[DFT-PBEsol] Bi4SeS (P-3m1): average DOS within approximately ±0.4 eV of the Fermi level = 0.452 states/eV per atom
[SOGGA] Fr2TaOCl5 (I4mm), (100) surface, 3.5 Å thick: electron affinity (EA) = 3.44 eV
[vdW-DF2] SrAgAl6 (P4/mmm), neutral v_Al (5-fold site), 32-atom cell, μ_i = μ_i(pure element) (remark: doubtful: it includes the strain energy of another functional's geometry): formation energy = 0.78 eV
[DFT-r2SCAN] barium metatantalate (BaTa2O6) (C2/m), (110) surface, 14.3 Å thick: electron affinity (EA) = 2.16 eV
[HISS] scheelite lutetium orthophosphate, (001) surface, 13.7 Å thick: electron affinity (EA) = 1.53 eV
[HSE12s] silicon dioxide (SiO2) (C2/m), Ge_O (site 8 of 8), on 1 of 24 sublattice sites: computed widest DOS gap near the Fermi level E_F = 3.243 eV, computed gap between the highest occupied and lowest unoccupied levels = 3.243 eV; vs observed: undoped SiO2 (amorphous, fused silica): band gap 9.0 eV (298 K)
[SevenNet-0 (machine-learned potential)] Ta2Nb5MoAsP7 (Cm), near configuration: defect pairing energy (negative when pairing is favourable) = 0.013 eV
[DFT-PBEsol] HfZr2Ti2N5 (I4mm): a-axis length = 3.134 Å, unit-cell parameter c = 22.10 Å, mass per unit volume = 8.060 g/cc, mean NN distance = 2.172 Å, closest atom–atom distance = 2.139 Å
[DFT-r2SCAN] Hg2Zn3Cd5S4Se6 (Cm): hole conductivity effective mass (directional harmonic mean) = 0.270 m_e, HgZn4S2Se3–HgCd4S2Se3 mixing energy (R3m endmembers as reference) = 9.408 meV per atom
[HSE12s] Ta2Mo3 (P4/mmm), (101) surface, 12.5 Å thick: work function Φ = 3.61 eV
[DFT-r2SCAN] BaAg2SnTe2SSe (P1): computed band gap = 0.70 eV
[SevenNet-l3i5 (machine-learned potential)] ZrPd6Zn (P4/mmm), neutral O interstitial, 32-atom cell, from the pure elements: formation energy = -0.11 eV
[DFT-r2SCAN] BaSrPt2Ga2 (P-3m1), (11-20) surface, 8.7 Å thick: work function Φ = 3.17 eV
[PET-OMAD-S (machine-learned potential)] orthorhombic lanthanum tantalate, (110) surface, 3.8 Å thick: E_surf = 0.56 J/m²
[PBEsol+DMFT] MnBiS2Br (C2/m), neutral S vacancy (4-fold site), 30-atom cell (remark: not the ground state): maximum PM-phase persistent d-shell moment = 4.841 μ_B, highest instantaneous on-site magnetic moment of the d electrons = 4.858 μ_B
[DFT-HSE06] Ti2ZrMoSeS7 (Cm): magnetic moment per atom = 0.17 μB per atom
[DFT-PBEsol] L12 CrPd3 (Pm-3m), neutral Cr-on-Pd antisite, 32-atom cell: average DOS within approximately ±0.4 eV of the Fermi level = 1.077 states/eV per atom, spin polarization ratio near the Fermi energy = 6.83 %, net magnetic moment of the simulation cell (spin only) = 3.044 μ_B, highest spin moment of any atom = 3.103 μ_B
[DFT-PBEsol] Ti4Nb4Mo4Co3Cu (P-43m): average DOS within approximately ±0.4 eV of the Fermi level = 0.811 states/eV per atom, highest zone-center phonon frequency of the computed cell = 299.1 cm^-1, TiNbMoCo–TiNbMoCu mixing energy (F-43m endmembers as reference) = 10.10 meV per atom
[PET-OMat-S+D3(BJ) (machine-learned potential)] RbSrCl3 (P4/mbm): E_f = -2.56 eV atom⁻¹
[DFT-r2SCAN] Nb5B2P (Fmmm), C_P, on 1 of 4 sublattice sites: a-axis length = 8.724 Å, length of lattice vector b = 8.726 Å, unit-cell parameter c = 11.48 Å, mean dopant-site bond length (CN = 10) = 2.626 Å, volumetric strain based on volume per atom = -1.561 %
[rSCAN] W6P5N (P-62m): average DOS within approximately ±0.4 eV of the Fermi level = 0.431 states/eV per atom
[r2SCAN+rVV10] Y3Al (Pm-3m) (remark: doubtful: it includes the strain energy of another functional's geometry): E_f = -0.21 eV atom⁻¹
[HSE12s+SOC] RbNaHg2Br6 (R-3), (11-20) surface, 10.7 Å film (remark: doubtful: the cells may differ in a second way, such as a distortion that only some of them made, so their differences needn't come from the stated change): electron affinity (EA) = 3.72 eV
[PET-OMAD-S (machine-learned potential)] Cd7S6Se (R3m), As substituting for S (site 2 of 6), 1 in 18: substitution energy = 2.18 eV